DFT results

Si(100)-(2×1):F with one F per dimer atom, etch step (*O)2(*SiF)SiF + HF(g) → (*O)2SiF2 + *SiHF (HF breaking the Si-Si dimer bond; O inserted in two of its back bonds), 1.18 nm² cell | r²SCAN+rVV10 | zero-point correction to the activation barrier (from the adsorbed state): -0.12 eV | zero-point correction to the transition-state energy (relative to the separated reactants): -0.06 eV | zero-point correction to the adsorption energy before reaction: 0.07 eV | zero-point correction to the reaction energy (from the separated reactants to the product): 0.05 eV
SiO2(101) surface (α-cristobalite) bearing 4.9 OH/nm² as single silanols, reaction O-Hf(MeCp)2(OMe)* + H2O → O-Hf(MeCp)(OH)(OMe)* + MeCpH (co-reactant's ligand exchange; following O-H* + Hf(MeCp)2Me(OMe) → O-Hf(MeCp)2(OMe)* + CH4; the grafted Hf is bonded to one O of the surface), 1.63 nm² cell | r²SCAN+rVV10 | zero-point correction to the activation barrier (from the adsorbed state): -0.17 eV | zero-point correction to the transition-state energy (relative to the separated reactants): -0.05 eV | zero-point correction to the adsorption energy before reaction: 0.12 eV | zero-point correction to the reaction energy (from the separated reactants to the separated products): -0.02 eV
Re(0001) with 1.0 Cl per nm² on its terrace, etch step *Re + *Cl → ReCl(g) (the Re is an adatom, and takes Cl from the terrace), 1.05 nm² cell | r²SCAN+rVV10 | zero-point correction to the activation barrier: -0.02 eV
otherwise H-terminated Ge(001)-(2×1), reaction Si2H6(g) → SiH3* + SiH3* (dissociative adsorption) at the two atoms of one dimer (bare Ge and bare Ge), 2.56 nm² cell | r²SCAN+rVV10 | zero-point correction to the activation barrier (from the adsorbed state): 0.02 eV | zero-point correction to the transition-state energy (relative to the separated reactants): 0.03 eV | zero-point correction to the adsorption energy before reaction: 0.02 eV | zero-point correction to the reaction energy (from the separated reactants to the product): 0.03 eV
TiN(111), with a full layer of NH in the places of the next N, reaction N-H* + Hf(NMe2)4 → N-Hf(NMe2)3* + HNMe2 (first ligand exchange), 0.93 nm² cell | r²SCAN+rVV10 (remark: crowded by its periodic images) | zero-point correction to the activation barrier (from the adsorbed state): -0.11 eV | zero-point correction to the transition-state energy (relative to the separated reactants): -0.11 eV
bare (2×1) surface of three epitaxial Ge layers on Si(001), reaction PH3(g) → PH2* + H* (dissociative adsorption) at the two atoms of one dimer (bare Ge and bare Ge), 2.36 nm² cell | r²SCAN+rVV10 | zero-point correction to the activation barrier (from the adsorbed state): -0.11 eV | zero-point correction to the transition-state energy (relative to the separated reactants): -0.02 eV | zero-point correction to the adsorption energy before reaction: 0.08 eV | zero-point correction to the reaction energy (from the separated reactants to the product): 0.04 eV
tetragonal SrTiO3(001) (clean, SrO-terminated), etch step *OH + *OH → *O + H2O(g) (H2O forming from OH and a neighbouring OH; once the site has reacted with 2 HF), 1.21 nm² cell | r²SCAN+rVV10 (remark: the initial surface may have a lower form) | zero-point correction to the activation barrier: -0.04 eV | zero-point correction to the reaction energy (to the separated products): -0.12 eV
β-phase ZrF4(100), ligand transfer F* + AlCl(CH3)2 → Cl* + AlF(CH3)2, which hands Cl to a top Zr atom (originally bonded to 6 F; already with 1 Cl in place of as many F), 1.54 nm² cell | r²SCAN+rVV10 | zero-point correction to the activation barrier (from the adsorbed state): 0.00 eV | zero-point correction to the transition-state energy (relative to the separated reactants): 0.06 eV | zero-point correction to the adsorption energy before reaction: 0.07 eV | zero-point correction to the reaction energy (from the separated reactants to the separated products): 0.00 eV
clean GaN (10-10), reaction C3H8(g) → CH(CH3)2* + H* (dissociative adsorption; CH(CH3)2 goes to the Ga atom and H to the N atom) at two bonded surface atoms (bare Ga and bare N), 1.32 nm² cell | r²SCAN+rVV10 | zero-point correction to the activation barrier (from the adsorbed state): -0.13 eV | zero-point correction to the transition-state energy (relative to the separated reactants): -0.10 eV | zero-point correction to the adsorption energy before reaction: 0.02 eV | zero-point correction to the reaction energy (from the separated reactants to the product): 0.04 eV
fluorinated anatase TiO2(001), with 4.7 terminal F per nm², etch step HBr(g) → Br (on 1 Ti) + H (on 1 O) (HBr splitting its H-Br bond, starting over Ti and O), 1.28 nm² cell | r²SCAN+rVV10 (remark: the saddle covers only a later part of the step) | zero-point correction to the activation barrier (from the adsorbed state): -0.04 eV | zero-point correction to the transition-state energy (relative to the separated reactants): -0.01 eV
W(110), with half a layer of O in threefold hollows (2×1), etch step HF(g) → F (on 1 W) + H (on 1 O) (HF splitting its H-F bond, starting over W and O), 1.13 nm² cell | r²SCAN+rVV10 | zero-point correction to the activation barrier (from the adsorbed state): -0.07 eV | zero-point correction to the transition-state energy (relative to the separated reactants): -0.01 eV | zero-point correction to the adsorption energy before reaction: 0.06 eV | zero-point correction to the reaction energy (from the separated reactants to the product): 0.10 eV
fluorinated wurtzite ZnO(10-10), with 11.9 F per nm², ligand transfer F* + HCOOH → HCOO* + HF, which hands HCOO to a top Zn atom (originally bonded to 4 F and 1 O), 1.34 nm² cell | r²SCAN+rVV10 (remark: the surface is metastable, as it has a lower form) | zero-point correction to the activation barrier (from the adsorbed state): -0.09 eV | zero-point correction to the transition-state energy (relative to the separated reactants): -0.03 eV | zero-point correction to the adsorption energy before reaction: 0.06 eV | zero-point correction to the reaction energy (from the separated reactants to the separated products): -0.06 eV
unpassivated Al(111) surface, reaction MoCl5 → MoCl4* + Cl* (dissociative adsorption), 1.10 nm² cell | r²SCAN+rVV10 | zero-point correction to the activation barrier (from the adsorbed state): -0.01 eV | zero-point correction to the transition-state energy (relative to the separated reactants): 0.00 eV | zero-point correction to the adsorption energy before reaction: 0.01 eV | zero-point correction to the reaction energy (from the separated reactants to the product): 0.00 eV
unpassivated Cu(110) surface, reaction SiMe3(NMe2) → SiMe3* + NMe2* (dissociative adsorption), 1.08 nm² cell | r²SCAN+rVV10 | zero-point correction to the activation barrier (from the adsorbed state): -0.06 eV | zero-point correction to the transition-state energy (relative to the separated reactants): -0.07 eV | zero-point correction to the adsorption energy before reaction: -0.01 eV | zero-point correction to the reaction energy (from the separated reactants to the product): -0.04 eV
clean GaAs(001)-β2(2×4), reaction GaCl3(g) → GaCl2* + Cl* (dissociative adsorption) at the two atoms of one dimer (bare As and bare As), the dimer is a top one, 2.55 nm² cell | r²SCAN+rVV10 | zero-point correction to the activation barrier (from the adsorbed state): -0.03 eV | zero-point correction to the transition-state energy (relative to the separated reactants): -0.01 eV | zero-point correction to the adsorption energy before reaction: 0.02 eV | zero-point correction to the reaction energy (from the separated reactants to the product): 0.01 eV
a-Si3N4 (4.3 F nm⁻², 4.3 NH nm⁻²), etch step (*N)SiF3 + COF2(g) → *N(COF) + SiF4(g) (COF2 breaking the last Si-N back bond; once the site has reacted with 2 HF), at the Si that starts bonded to F at 1.57, F at 1.58, F at 1.58 and N at 1.67 Å, whose 1.67 Å bond breaks, 1.16 nm² cell | r²SCAN+rVV10 (remark: one patch of a glass that a learned potential made; one site of one small amorphous model; the surface is metastable, as it has a lower form) | zero-point correction to the activation barrier (from the adsorbed state): -0.02 eV | zero-point correction to the transition-state energy (relative to the separated reactants): -0.01 eV | zero-point correction to the adsorption energy before reaction: 0.02 eV
clean GaN (11-20), reaction In (adatom) + Ga (top layer) → In (top layer) + Ga (adatom) (an adatom's exchange into the top layer), 1.14 nm² cell | r²SCAN+rVV10 (remark: its electronic state is in doubt) | zero-point correction to the activation barrier: -0.04 eV
H-covered InN(0001), reaction SiH4(g) + H* → SiH3* + H2(g) (exchange with a surface group; the molecule's Si atom gives one of its own H atoms to the leaving group, and takes the surface's) at a surface In atom, H on three top atoms in four, 1.30 nm² cell | r²SCAN+rVV10 (remark: the saddle covers only part of the step) | zero-point correction to the activation barrier (from the adsorbed state): -0.06 eV | zero-point correction to the transition-state energy (relative to the separated reactants): -0.04 eV
Ti(0001) with a terrace Cl density of 0.8 per nm², etch step *Ti + *Cl → TiCl(g) (the Ti is an adatom, and takes Cl from the terrace), 1.19 nm² cell | r²SCAN+rVV10 (remark: r2SCAN+rVV10's magnetism here may be an artefact; the saddle may be that of another motion) | zero-point correction to the activation barrier: -0.01 eV
Pt(111) with a terrace F density of 3.7 per nm², etch step *PtF4 + *F → PtF5(g) (the Pt is an adatom, and takes F from the terrace), 1.07 nm² cell | r²SCAN+rVV10 (remark: its electronic state is in doubt; other bonds change too) | zero-point correction to the activation barrier: 0.00 eV
adsorbate-free MgO(100), etch step *MgBr + HBr(g) → *MgBr-Br + H (on 1 O) (HBr splitting its H-Br bond; once the site has reacted with 1 HBr), 1.41 nm² cell | r²SCAN+rVV10 | zero-point correction to the activation barrier (from the adsorbed state): -0.01 eV | zero-point correction to the transition-state energy (relative to the separated reactants): 0.01 eV | zero-point correction to the adsorption energy before reaction: 0.02 eV
α-AlF3(11-20), ligand transfer F* + TiCl4 → Cl* + TiFCl3, which hands Cl to a top Al atom (originally bonded to 5 F), 1.39 nm² cell | r²SCAN+rVV10 (remark: a ligand has nearly transferred in the adsorbed state) | zero-point correction to the activation barrier (from the adsorbed state): 0.00 eV | zero-point correction to the adsorption energy before reaction: 0.03 eV
chlorine-passivated germanium (001) surface with 2×1 periodicity, reaction C (second layer) + Ge (top layer) → C (top layer) + Ge (second layer) (direct exchange between the top two layers; the two bonded atoms swap places directly, with no adatom or vacancy to help), 2.56 nm² cell | r²SCAN+rVV10 | zero-point correction to the activation barrier: -0.02 eV | zero-point correction to the reaction energy: 0.01 eV
H-precovered AlN(000-1), reaction Al(CH3)3(g) + H* → Al(CH3)2* + CH4(g) (exchange with a surface group; the molecule's C atom bonds to the surface group's H atom, and the rest of the molecule stays on the surface) at a surface N atom, H on three top atoms in four, 1.00 nm² cell | r²SCAN+rVV10 | zero-point correction to the activation barrier (from the adsorbed state): -0.12 eV | zero-point correction to the transition-state energy (relative to the separated reactants): -0.03 eV | zero-point correction to the adsorption energy before reaction: 0.09 eV | zero-point correction to the reaction energy (from the separated reactants to the separated products): 0.03 eV
fluorinated α-Al2O3 (0001) surface with an F coverage of 15.3 nm⁻², ligand transfer F* + SiHCl(CH3)2 → H* + SiFCl(CH3)2, which hands H to a top Al atom (originally bonded to 3 O and 3 F), 1.37 nm² cell | r²SCAN+rVV10 | zero-point correction to the activation barrier (from the adsorbed state): -0.02 eV | zero-point correction to the transition-state energy (relative to the separated reactants): -0.02 eV | zero-point correction to the adsorption energy before reaction: 0 eV | zero-point correction to the reaction energy (from the separated reactants to the separated products): 0.01 eV
H-covered In0.5Ga0.5P(001)-2×2, reaction In(CH3)3(g) + H* → In(CH3)2* + CH4(g) (exchange with a surface group; the molecule's C atom bonds to the surface group's H atom, and the rest of the molecule stays on the surface) at a surface P atom, one H on each dimer, 1.28 nm² cell | r²SCAN+rVV10 (remark: one random arrangement of the alloy) | zero-point correction to the activation barrier (from the adsorbed state): -0.06 eV | zero-point correction to the transition-state energy (relative to the separated reactants): -0.03 eV | zero-point correction to the adsorption energy before reaction: 0.03 eV | zero-point correction to the reaction energy (from the separated reactants to the separated products): 0.07 eV
Ir(111), with a quarter layer of O in fcc hollows (2×2), reaction RuCp2 → C10H9Ru* + H* (dissociative adsorption), 1.02 nm² cell | r²SCAN+rVV10 (remark: the saddle covers only a later part of the step) | zero-point correction to the activation barrier (from the start of the path): -0.05 eV | zero-point correction to the transition-state energy (relative to the separated reactants): -0.16 eV
Mo(110) with a terrace Cl density of 3.6 per nm², etch step *MoCl2 + *Cl → MoCl3(g) (the Mo is an adatom, and takes Cl from the terrace), 1.12 nm² cell | r²SCAN+rVV10 (remark: other bonds change too) | zero-point correction to the activation barrier: -0.03 eV
Ag(111) with a terrace Br density of 3.5 per nm², etch step *AgBr + *Br → AgBr2(g) (the Ag is an adatom, and takes Br from the terrace), 1.15 nm² cell | r²SCAN+rVV10 (remark: another form of the site takes a further ligand with no barrier) | zero-point correction to the activation barrier: -0.01 eV
otherwise bare Ge(001)-(2×1), reaction H* + Cl* → HCl(g) (recombinative desorption) at the two atoms of one dimer (Ge-H and Sn-Cl), 2.56 nm² cell | r²SCAN+rVV10 (remark: the reference surface relaxed to a lower form) | zero-point correction to the activation barrier: -0.09 eV | zero-point correction to the reaction energy (to the separated products): -0.05 eV
otherwise H-terminated Si(001)-(2×1), reaction SiH2Cl2(g) → SiH2Cl* + Cl* (dissociative adsorption; SiH2Cl goes to the Sn atom and Cl to the Si atom) at the two atoms of one dimer (bare Si and bare Sn), 2.36 nm² cell | r²SCAN+rVV10 | zero-point correction to the activation barrier (from the adsorbed state): -0.02 eV | zero-point correction to the transition-state energy (relative to the separated reactants): -0.01 eV | zero-point correction to the adsorption energy before reaction: 0.01 eV | zero-point correction to the reaction energy (from the separated reactants to the product): 0.01 eV